Computed values

sapphire (aluminum(III) oxide), interstitial nitrogen atom, net magnetization 1 μB (q = 0), 0 μB (q = -1), metastable geometry for q = -1; DD-r2SCAN (remark: from an extrapolated curve; such barriers missed their lab check, and real ones can be far lower); classical hole-capture energy barrier from the crossing of the configuration-coordinate curves, initial charge -1: 2.02 eV
PSG with a 1:8 P:Si atomic ratio (modeled as Si32P4O74), reaction P-O + HBr → P-Br + H-O of one molecule with one P-O bond, one site chosen for a low-lying TS, d(P–O) = 1.6 Å, ∠P–O–P = 133°, 4 O on the attacked P, 2 P on the leaving O; rev-vdW-DF2 on r2SCAN+rVV10 geometries (remark: not checked against measurements; the glass is a bond-switching model); pre-reaction complex (PRC) formation energy from the free gas molecule and the empty glass host: 0.10 eV
α-AlF3(01-12) at its sixfold site, reaction Al* + F* + SiCl4(g) → AlCl* + SiFCl3(g) at a top Al atom (originally bonded to 6 F), 1.92 nm² cell; RPBE//r2SCAN+rVV10 (remark: not checked against measurements); ligand-uptake reaction energy: -0.04 eV
bond scission SiH4* → SiH3* + H* on Ni/Si-terminated NiSi(111) bearing 1.9 coadsorbed dimethylaminopropoxide (dmap) per nm², 1.54 nm² cell, dmap: 1-dimethylamino-2-propoxide; rev-vdW-DF2 (remark: this method missed its lab check on clean surfaces' barriers; the layer has a lower arrangement that the search missed); transition-state energy referenced to the vapor-phase reactant: -0.01 eV